Calculated properties

With HSE06 hybrid DFT, we obtain for the neutral As vacancy (VAs) (site 4 of 6) in monoclinic Ga7PAs6 [Cm, No. 8] (cell size N_atoms = 28) a calculated energy separation between the highest filled and lowest empty states of 0.000 eV.
With PBEsol+U, we obtain for Si incorporated on the P sublattice (SiP) in monoclinic CoPSe [P21/c, No. 14] (sublattice concentration 1/8) a calculated energy separation between the highest filled and lowest empty states of 0.000 eV.